Computed values

According to r2SCAN+rVV10, tetragonal Cd2Sn3ZnO6 [P4mm, #99] has a ΔEf of -1.23 eV per atom.